Co$_{4}$FeMn$_{5}$ (P4/mmm) was studied in DFT-PBEsol, where its elastic constant C13 equals 182.0 GPa, its elastic constant C33 equals 320.4 GPa, its elastic constant C44 equals 153.9 GPa, its largest spin moment on one atom equals 2.730 μB, its Poisson's ratio (Hill average) equals 0.289 and its longitudinal speed of sound in a polycrystal equals 6.646 km/s. Pt$_{5}$Cr (P4/mmm) was studied in DFT-PBEsol, where its elastic constant C13 equals 216.0 GPa, its elastic constant C33 equals 399.2 GPa, its elastic constant C44 equals 89.26 GPa, its largest spin moment on one atom equals 0.382 μB, its Poisson's ratio (Hill average) equals 0.345 and its longitudinal speed of sound in a polycrystal equals 4.599 km/s. Within DFT-PBEsol, Ni$_{2}$CoRu (P$\bar{6}$m2) is found to have an elastic constant C13 of 153.7 GPa, an elastic constant C33 of 429.7 GPa, an elastic constant C44 of 91.51 GPa, a largest spin moment on one atom of 1.779 μB and a Poisson's ratio (Hill average) of 0.318. PtFeHf$_{2}$Sb$_{2}$ (I$\bar{4}$2d) was studied in DFT-r2SCAN, where its elastic constant C13 equals 98.24 GPa, its elastic constant C33 equals 260.6 GPa, its elastic constant C44 equals 75.50 GPa, its Poisson's ratio (Hill average) equals 0.287, its longitudinal speed of sound in a polycrystal equals 4.623 km/s and its transverse speed of sound in a polycrystal equals 2.527 km/s. Within DFT-PBEsol, NiPt$_{2}$Ti$_{3}$Ge$_{3}$ (P3m1) is found to have an elastic constant C13 of 106.8 GPa, an elastic constant C33 of 283.1 GPa, an elastic constant C44 of 65.42 GPa, a Poisson's ratio (Hill average) of 0.314, a longitudinal speed of sound in a polycrystal of 5.304 km/s and a transverse speed of sound in a polycrystal of 2.762 km/s. Sr2CuSi (R3m) was studied in DFT-PBEsol, where its elastic constant C13 equals 9.21 GPa, its elastic constant C33 equals 45.63 GPa, its elastic constant C44 equals 4.59 GPa and its Poisson's ratio (Hill average) equals 0.294. SrHN (I4mm) was studied in DFT-PBEsol, where its elastic constant C13 equals 25.37 GPa, its elastic constant C33 equals 134.9 GPa, its elastic constant C44 equals 8.34 GPa and its Poisson's ratio (Hill average) equals 0.322. Co$_{4}$Rh$_{3}$Ru$_{5}$ (P3m1) was studied in DFT-PBEsol, where its elastic constant C13 equals 165.2 GPa, its elastic constant C33 equals 517.8 GPa, its elastic constant C44 equals 118.7 GPa, its largest spin moment on one atom equals 1.700 μB and its Poisson's ratio (Hill average) equals 0.280. Within DFT-PBEsol, Al$_{3}$Sc$_{4}$N$_{7}$ (R3m) is found to have an elastic constant C13 of 93.94 GPa, an elastic constant C33 of 507.6 GPa, an elastic constant C44 of 152.7 GPa and a Poisson's ratio (Hill average) of 0.213. Within DFT-PBEsol, CrV$_{2}$B$_{6}$ (P6/mmm) is found to have an elastic constant C13 of 147.3 GPa, an elastic constant C33 of 362.2 GPa, an elastic constant C44 of 217.6 GPa, a largest spin moment on one atom of 0.924 μB, a Poisson's ratio (Hill average) of 0.183 and a longitudinal speed of sound in a polycrystal of 10.41 km/s. InKCl$_{3}$ (R3) was studied in DFT (LDA), where its elastic constant C13 equals 20.39 GPa, its elastic constant C33 equals 18.97 GPa, its elastic constant C44 equals 9.18 GPa and its Poisson's ratio (Hill average) equals 0.382. FeIr3Ga2 (P4/mmm) was studied in DFT-PBEsol, where its elastic constant C13 equals 220.6 GPa, its elastic constant C33 equals 320.7 GPa, its elastic constant C44 equals 112.0 GPa, its largest spin moment on one atom equals 3.064 μB, its Poisson's ratio (Hill average) equals 0.352 and its longitudinal speed of sound in a polycrystal equals 4.775 km/s.